{"formula": "ordered BaMg0.5Cd0.5Ge", "sg": "Pmc21", "xc": "DFT (PBE)", "enthalpy of formation [eV atom⁻¹]": -0.50}
{"formula": "CsNiO2", "sg": "C2/c", "xc": "r2SCAN meta-GGA", "enthalpy of formation [eV atom⁻¹]": -1.32}